Calculated properties

AgBiPCl, sheet, +2% biaxial strain in its plane
functional: HSEsol
remark: doubtful
electron affinity (EA): 3.4 eV

MoW3Se8, sheet
functional: DFT-PBE
electron affinity (EA): 3.7 eV

YI3, sheet, on the lattice of BiI3
functional: LAK
electron affinity (EA): 3.2 eV

SnSSe, 2D sheet, -1.2% biaxial strain in its plane
functional: DFT-r2SCAN
remark: doubtful
electron affinity (EA): 5.0 eV